potassium platinum bromide (K$_2$PtBr$_6$) in #14 / r2SCAN+D3 / density 4.67 g cm⁻³ / decomposition energy ΔE$_d$ (compound minus competing phases) -92 meV per atom [expt.: K2PtBr6 (Fm-3m): density = 4.66 g/cm³ (297 K)]
Fe4(OH)3Cl5 in P1 / DFT-r2SCAN / density 3.24 g cm⁻³ / decomposition energy ΔE$_d$ (compound minus competing phases) 37 meV per atom / cohesive energy 3.84 eV atom⁻¹
GdCrO$_4$ zircon / r2SCAN+U / density 5.56 g cm⁻³
NbS$_2$Br$_2$ in #12 / DFT-PBE / density 3.53 g cm⁻³ / decomposition energy ΔE$_d$ (compound minus competing phases) -20 meV per atom / cohesive energy 4.05 eV atom⁻¹
zirconium cobalt silicide (ZrCoSi) in #129 / DFT-r2SCAN / density 6.60 g cm⁻³ / cohesive energy 5.83 eV atom⁻¹ / electronic density of states at the Fermi level N(E$_F$) 0.757 per eV per atom
U(OH)$_3$Cl in #160 / r2SCAN+rVV10 / density 5.85 g cm⁻³ / decomposition energy ΔE$_d$ (compound minus competing phases) 74 meV per atom / cohesive energy 4.78 eV atom⁻¹
scandium iron germanide (ScFe$_2$Ge$_2$) in #139 / DFT-PBE / density 6.55 g cm⁻³ / decomposition energy ΔE$_d$ (compound minus competing phases) 77 meV per atom / cohesive energy 4.66 eV atom⁻¹ / electronic density of states at the Fermi level N(E$_F$) 0.48 per eV per atom
lanthanum chromium sulfide (LaCrS$_3$) in #62 / r2SCAN+rVV10 / density 4.87 g cm⁻³ / decomposition energy ΔE$_d$ (compound minus competing phases) -34 meV per atom / cohesive energy 5.27 eV atom⁻¹ [expt.: LaCrS3 (monoclinic, P21/c): density = 4.22 g/cm³ (single crystal, X-ray density)]
Re$_2$SiP$_2$ in #116, spin-restricted / DFT-r2SCAN / density 10.91 g cm⁻³ / cohesive energy 5.59 eV atom⁻¹
MgNb2N in P63/mmc / r2SCAN+rVV10 / density 6.04 g cm⁻³ / decomposition energy ΔE$_d$ (compound minus competing phases) 237 meV per atom / cohesive energy 5.63 eV atom⁻¹ / electronic density of states at the Fermi level N(E$_F$) 0.52 per eV per atom
nickel manganese fluoride (Ni$_4$Mn$_5$F$_{18}$) in #150 / r2SCAN+U / density 4.37 g cm⁻³ / decomposition energy ΔE$_d$ (compound minus competing phases) 24 meV per atom
uranium cobalt germanide (U$_3$Co$_2$Ge$_7$) in #65 / DFT-r2SCAN / density 10.21 g cm⁻³ / decomposition energy ΔE$_d$ (compound minus competing phases) -22 meV per atom / cohesive energy 4.81 eV atom⁻¹ / electronic density of states at the Fermi level N(E$_F$) 0.40 per eV per atom
PdICl in #7 / r2SCAN+rVV10 / density 5.54 g cm⁻³ / decomposition energy ΔE$_d$ (compound minus competing phases) 30 meV per atom / cohesive energy 2.84 eV atom⁻¹
orthorhombic NaCo₂O₄ in #59 / DFT-r2SCAN / density 4.60 g cm⁻³ / decomposition energy ΔE$_d$ (compound minus competing phases) 22 meV per atom / cohesive energy 4.56 eV atom⁻¹ / electronic density of states at the Fermi level N(E$_F$) 0.27 per eV per atom
intermetallic SrPd$_2$Ga$_2$ in #139 / DFT-r2SCAN / density 7.23 g cm⁻³ / electronic density of states at the Fermi level N(E$_F$) 0.506 per eV per atom
intermetallic Nb$_3$Mo$_3$Re$_2$ in #155 / DFT-r2SCAN / density 11.89 g cm⁻³ / cohesive energy 6.55 eV atom⁻¹ / electronic density of states at the Fermi level N(E$_F$) 0.43 per eV per atom
CoBO$_3$ in #167 / DFT-r2SCAN / density 5.01 g cm⁻³ / decomposition energy ΔE$_d$ (compound minus competing phases) 42 meV per atom / cohesive energy 5.78 eV atom⁻¹
P$_2$OSF$_4$ in #11 / r2SCAN+D4 / density 2.16 g cm⁻³ / decomposition energy ΔE$_d$ (compound minus competing phases) 52 meV per atom
Cs$_4$Zn$_2$TeS$_3$ in #8 / r2SCAN+rVV10 / density 4.34 g cm⁻³ / decomposition energy ΔE$_d$ (compound minus competing phases) 17 meV per atom / cohesive energy 3.04 eV atom⁻¹
OH$_2$Br$_2$Cl$_2$ in #8 / optB86b-vdW / density 2.80 g cm⁻³ / decomposition energy ΔE$_d$ (compound minus competing phases) 48 meV per atom
Y$_4$CO$_2$Se$_2$ in #166 / DFT-r2SCAN / density 5.52 g cm⁻³ / decomposition energy ΔE$_d$ (compound minus competing phases) 3 meV per atom / cohesive energy 6.39 eV atom⁻¹
titanium niobium indium boride (Ti$_5$Nb$_2$In$_2$B$_{10}$) in #156 / DFT-PBE / density 6.03 g cm⁻³ / decomposition energy ΔE$_d$ (compound minus competing phases) 26 meV per atom / cohesive energy 6.50 eV atom⁻¹ / electronic density of states at the Fermi level N(E$_F$) 0.24 per eV per atom
potassium oxide (K$_2$O) in #62 / DFT-r2SCAN / density 2.64 g cm⁻³ / cohesive energy 2.65 eV atom⁻¹ [expt.: K2O (Fm-3m): density = 2.35 g/cm³, cohesive energy = 2.73 eV per atom]
ScMg2Al in Fm-3m / DFT-r2SCAN / density 2.49 g cm⁻³ / decomposition energy ΔE$_d$ (compound minus competing phases) 210 meV per atom / cohesive energy 2.79 eV atom⁻¹ / electronic density of states at the Fermi level N(E$_F$) 0.36 per eV per atom